Within ωB97M-V//ωB97X-D3(BJ), dissociative electron attachment to gas-phase CH2FO yielding H⁻ and HCOF (parent molecule: fluoromethoxy radical) (remark: not checked against measurements) is found to have a thermodynamic energy threshold E_thr at 0 K of -0.31 eV.

the gas-phase dissociative ionization e⁻ + SiH(NHMe) → Si(NHMe)⁺ + H + 2 e⁻ was studied in B2GP-PLYP-D3(BJ)//ωB97X-D3(BJ) (remark: not checked against measurements), where its thermodynamic energy threshold E_thr at 0 K equals 9.71 eV.

Within PBE0-D3(BJ)//ωB97X-D3(BJ), the gas-phase dissociative ionization e⁻ + n-C4H10 → CH3CHCH2CH3 + H⁺ + 2 e⁻ (parent molecule: butane) is found to have a thermodynamic energy threshold E_thr at 0 K of 17.61 eV.

Within r2SCAN-D4//ωB97X-D3(BJ), the gas-phase dissociative ionization e⁻ + PtOCl2 → PtOCl + Cl⁺ + 2 e⁻ (remark: not checked against measurements; a ground state's spin is unsure) is found to have a thermodynamic energy threshold E_thr at 0 K of 15.36 eV.

electron-impact ion-pair formation from gas-phase WCl2Br giving WClBr⁺ and Cl⁻ was studied in PBE0-D3(BJ)//ωB97X-D3(BJ) (remark: not checked against measurements), where its thermodynamic energy threshold E_thr at 0 K equals 8.85 eV.

dissociative electron attachment to gas-phase BF2(OH2) yielding F⁻ and BF(OH2) was studied in PBE0-D3(BJ)//ωB97X-D3(BJ) (remark: not checked against measurements; a ligand is only loosely held, with no true bond), where its thermodynamic energy threshold E_thr at 0 K equals 2.02 eV.

Within CCSD(T)//ωB97X-D3(BJ), electron-impact ion-pair formation from gas-phase CH2I2 giving CH2I⁺ and I⁻ (remark: not checked against measurements) is found to have a thermodynamic energy threshold E_thr at 0 K of 7.42 eV.

Within ωB97M-V//ωB97X-D3(BJ), HfCl3⁻ formation through loss of neutral OH in DEA to gaseous HfCl3(OH) (remark: not checked against measurements) is found to have a thermodynamic energy threshold E_thr at 0 K of 4.45 eV.

Within B2GP-PLYP-D3(BJ)//ωB97X-D3(BJ), the gas-phase dissociative electron attachment e⁻ + AlMe(NEt2) → AlMe + NEt2⁻ (remark: not checked against measurements) is found to have a thermodynamic energy threshold E_thr at 0 K of 1.73 eV.

the dissociative (e,2e) reaction of gas-phase BClBr2 leading to neutral BClBr and the Br⁺ ion was studied in B2GP-PLYP-D3(BJ)//ωB97X-D3(BJ) (remark: not checked against measurements), where its thermodynamic energy threshold E_thr at 0 K equals 15.87 eV.

the gas-phase electron-impact dissociative ionization Ge(O)H2 + e⁻ → GeH2⁺ (weakly bound complex) + O + 2e⁻ was studied in ωB97M-V//ωB97X-D3(BJ) (remark: not checked against measurements; unsure, as CCSD(T) disagrees), where its thermodynamic energy threshold E_thr at 0 K equals 13.14 eV.

Within PBE0-D3(BJ)//ωB97X-D3(BJ), the gas-phase dissociative ionization e⁻ + Si(NMe2)3(OiPr) → Si(NMe2)2(OiPr) + NMe2⁺ + 2 e⁻ (remark: not checked against measurements; a ground state's spin is unsure; the ion is taken intact, though it has a lower isomer) is found to have a thermodynamic energy threshold E_thr at 0 K of 12.74 eV.

Within ωB97M-V//ωB97X-D3(BJ), the gas-phase dissociative ionization e⁻ + c-C2H4O → C2H3O (SMILES [CH]1CO1) + H⁺ + 2 e⁻ (parent molecule: ethylene oxide) is found to have a thermodynamic energy threshold E_thr at 0 K of 17.87 eV.

Within ωB97M-V//ωB97X-D3(BJ), the dissociative (e,2e) reaction of gas-phase SnClBr leading to neutral SnBr and the Cl⁺ ion (remark: not checked against measurements) is found to have a thermodynamic energy threshold E_thr at 0 K of 16.86 eV.

the gas-phase dissociative ionization e⁻ + ZrFCl2 → ZrCl2 + F⁺ + 2 e⁻ was studied in PBE0-D3(BJ)//ωB97X-D3(BJ) (remark: not checked against measurements), where its thermodynamic energy threshold E_thr at 0 K equals 24.11 eV.

Within r2SCAN-D4//ωB97X-D3(BJ), the GeH2⁻ + Cl dissociation channel of electron attachment to an isolated GeH2Cl molecule (remark: not checked against measurements) is found to have a thermodynamic energy threshold E_thr at 0 K of 1.97 eV.

Within CCSD(T)//ωB97X-D3(BJ), electron-impact ion-pair formation from gas-phase BCl(PH3) giving B(PH3)⁺ and Cl⁻ (remark: not checked against measurements; a ground state's spin is unsure; the neutral has a lower form) is found to have a thermodynamic energy threshold E_thr at 0 K of 8.01 eV.

the gas-phase dissociative ionization e⁻ + SnH2(PH3) → SnH(PH3)⁺ + H + 2 e⁻ was studied in B2GP-PLYP-D3(BJ)//ωB97X-D3(BJ) (remark: not checked against measurements), where its thermodynamic energy threshold E_thr at 0 K equals 8.93 eV.

the gas-phase dissociative electron attachment e⁻ + SiH2F(NsBu2) → SiH2(NsBu2) + F⁻ was studied in B2GP-PLYP-D3(BJ)//ωB97X-D3(BJ) (remark: not checked against measurements), where its thermodynamic energy threshold E_thr at 0 K equals 3.27 eV.

Within PBE0-D3(BJ)//ωB97X-D3(BJ), the gas-phase ion-pair formation e⁻ + TeMe(NCO) → TeMe⁺ + NCO⁻ + e⁻ (remark: not checked against measurements) is found to have a thermodynamic energy threshold E_thr at 0 K of 7.48 eV.

Within ωB97M-V//ωB97X-D3(BJ), the gas-phase dissociative ionization e⁻ + GaH(NH3) → GaH + NH3⁺ + 2 e⁻ (remark: not checked against measurements) is found to have a thermodynamic energy threshold E_thr at 0 K of 10.49 eV.

the gas-phase dissociative electron attachment e⁻ + CF3C≡CH → CF2CCH + F⁻ (parent molecule: 3,3,3-trifluoropropyne) was studied in r2SCAN-D4//ωB97X-D3(BJ) (remark: not checked against measurements), where its thermodynamic energy threshold E_thr at 0 K equals 1.41 eV.

the gas-phase ion-pair formation e⁻ + Fe(CO)3(PH3) → Fe(CO)2(PH3)⁻ + CO⁺ + e⁻ was studied in r2SCAN-D4//ωB97X-D3(BJ) (remark: not checked against measurements; the double hybrid and the other functionals disagree; a ground state's spin is unsure), where its thermodynamic energy threshold E_thr at 0 K equals 14.37 eV.

the gas-phase dissociative electron attachment e⁻ + Nb(NMe2) → Nb⁻ + NMe2 was studied in ωB97M-V//ωB97X-D3(BJ) (remark: not checked against measurements; an atom's spin-orbit lowering may be too small), where its thermodynamic energy threshold E_thr at 0 K equals 2.65 eV.